DFT-HSE06 predicts that tetragonal Zr-Ag-Al compound Zr₂AgAl [P4/mmm, no. 123] (+1.5% uniaxial strain along [110], other dimensions held) has a Fermi-surface average of v_F of 4.114 10⁵ m/s, a strain energy per atom of 2.156 meV/atom and an axial stress under uniaxial loading (tensile positive) of 2.358 GPa.

DFT-HSE06 gives tetragonal La-Ag compound La₂Ag [I4/mmm, no. 139] a Fermi-surface average of v_F of 3.093 10⁵ m/s.

DFT-r2SCAN predicts that tetragonal Zr-Pd-Ga compound Zr₂PdGa [P4/mmm, no. 123] (remark: doubtful) has a Fermi-surface average of v_F of 3.459 10⁵ m/s.

MS-PBEl gives hexagonal La-Cu compound LaCu [P6₃/mmc, no. 194] (on the lattice of LaIr) (remark: doubtful) a Fermi-surface average of v_F of 2.711 10⁵ m/s.